Simulation summary

formula & space group & method & K$_{0}$ [GPa] \\
\hline
Au$_{8}$CuIn$_{2}$ & Immm, no. 71 & PET-MAD-S 1.6 (machine-learned potential) & 102 \\
InGa$_{3}$S$_{4}$ & Cm, no. 8 & rev-vdW-DF2 & 32 \\
Mo$_{2}$Ge$_{3}$ & C2/m, no. 12 & MACE-MPA-0 (machine-learned potential) & 136 \\
BaSrTi$_{2}$O$_{6}$ & R3m, no. 160 & PBEsol & 138 \\
Cd$_{2}$STe & I$\bar{4}$2d, no. 122 & PBEsol & 50 \\
Pd$_{4}$BiP & Cm, no. 8 & PET-MAD-S 1.6 (machine-learned potential) & 116 \\
Ag$_{2}$Al$_{2}$S$_{3}$Te & C2, no. 5 & PBEsol & 65 \\
Sn$_{2}$GeTe$_{2}$Se$_{2}$ & C2/m, no. 12 & PBEsol & 49 \\
In2Te5(I) & Cc & PET-OMat-S+D3(BJ) (machine-learned potential) & 20 \\
K$_{4}$Cd$_{2}$PbSn & Amm2, no. 38 & PBEsol & 15 \\
AlInO$_{2}$ & I4mm, no. 107 & PBEsol & 110 \\
Rb$_{4}$Cd$_{2}$PbSn & Amm2, no. 38 & MACE-MPA-0 (machine-learned potential) & 10 \\